Compound	Symmetry	Method	Result
Ga3AlAs2Sb2	P3m1	GGA-PBEsol	elastic stiffness c44 27.75 GPa; Poisson's ratio νH in the Hill approximation 0.262; Vickers hardness HV from an empirical formula 5.088 GPa; longitudinal wave velocity of the polycrystalline aggregate 4.520 km s⁻¹; speed of sound (shear waves, polycrystal) 2.568 km s⁻¹; Debye temperature ΘD from the average sound velocity 288.5 K
Na4CsI5	Immm	vdW-DF3-opt1	ΔEf -1.57 eV/atom